Calculated properties

cubic Kr (Pm-3n, #223), pressurized to 6 GPa / CHGNet 0.3.0+D3(BJ) (machine-learned potential) (remark: without LO-TO splitting) / highest zone-center phonon frequency: 127 cm⁻¹
AlBNP (Pmc21) / PBEsol (remark: without LO-TO splitting) / highest zone-center phonon frequency: 888 cm⁻¹
triclinic Ag2HgSnS2TeSe (P1, #1) / PBEsol (remark: without LO-TO splitting) / highest zone-center phonon frequency: 314 cm⁻¹
Cd4SSe2Te (R3m) / PET-OMat-S (machine-learned potential) (remark: without LO-TO splitting) / highest zone-center phonon frequency: 258 cm⁻¹
B19 MoIr (Pmma), -2% biaxial strain in the (001) plane / HSE06 (remark: without LO-TO splitting) / highest zone-center phonon frequency: 229 cm⁻¹
monoclinic Sc2Ge2Se7 (C2/m, #12) / PBEsol (remark: without LO-TO splitting) / highest zone-center phonon frequency: 261 cm⁻¹
monoclinic TaAu5 (C2/m, #12), pressurized to 3 GPa / PET-OMAD-S (machine-learned potential) (remark: without LO-TO splitting) / highest zone-center phonon frequency: 166 cm⁻¹
cyclohexaselenium (Se), pressurized to 8 GPa / HSE06+D3 (remark: without LO-TO splitting) / highest zone-center phonon frequency: 255 cm⁻¹ [observed: Se (trigonal, P3121) at ambient pressure: highest zone-centre phonon 237 cm⁻¹ (A1 Raman)]
hexagonal V4AuC2S (P-6m2, #187) / PBEsol (remark: without LO-TO splitting) / highest zone-center phonon frequency: 706 cm⁻¹
cubic SbRh3 (Pm-3m, #221), (001) plane strained biaxially by +2.4% / HSE06 (remark: without LO-TO splitting) / highest zone-center phonon frequency: 240 cm⁻¹
cubic Sc6SiGeC2 (Fm-3m, #225), (001) plane strained biaxially by -1.6% / HSE06 (remark: without LO-TO splitting) / highest zone-center phonon frequency: 634 cm⁻¹
orthorhombic SbO2At (Cmcm, #63) / rVV10 (remark: without LO-TO splitting) / highest zone-center phonon frequency: 605 cm⁻¹
CoMn (Pm-3m) / MEAM (force field) (remark: without LO-TO splitting) / highest zone-center phonon frequency: 227 cm⁻¹
orthorhombic CdPtSn2O6 (Cmmm, #65) / PBEsol (remark: without LO-TO splitting) / highest zone-center phonon frequency: 704 cm⁻¹
rhombohedral Cd4MgS4Se (R3m, #160), (11-20) plane strained biaxially by +0.8% / r2SCAN (remark: without LO-TO splitting) / highest zone-center phonon frequency: 363 cm⁻¹
trigonal Ir2In3 (P-3m1, #164) / PBEsol (remark: without LO-TO splitting) / highest zone-center phonon frequency: 199 cm⁻¹
monoclinic Zr2PbGeS6Se2 (Cm, #8), pressurized to 4.5 GPa / r2SCAN+D3(BJ) (remark: without LO-TO splitting) / highest zone-center phonon frequency: 535 cm⁻¹
trigonal AsSeI (P3m1, #156) / rev-vdW-DF2 (remark: without LO-TO splitting) / highest zone-center phonon frequency: 231 cm⁻¹
orthorhombic RuAl2 (Fddd, #70), +1.5% axial strain in the [010] direction / LDA (remark: without LO-TO splitting) / highest zone-center phonon frequency: 477 cm⁻¹
tetragonal TaNb2Mn3 (P4/mmm, #123) / PET-OMat-S (machine-learned potential) (remark: without LO-TO splitting) / highest zone-center phonon frequency: 299 cm⁻¹
half-Heusler TiPtGe, +2% axial strain in the [001] direction / r2SCAN (remark: without LO-TO splitting) / highest zone-center phonon frequency: 249 cm⁻¹
rhombohedral NaTi2BiO6 (R3, #146) / r2SCAN (remark: without LO-TO splitting) / highest zone-center phonon frequency: 817 cm⁻¹
rhombohedral Ga2NP (R3m, #160), (0001) plane strained biaxially by +3% / SevenNet-0 (machine-learned potential) (remark: without LO-TO splitting) / highest zone-center phonon frequency: 488 cm⁻¹
hexagonal Ti4Ga3 (P6/mmm, #191) / PBEsol (remark: without LO-TO splitting) / highest zone-center phonon frequency: 327 cm⁻¹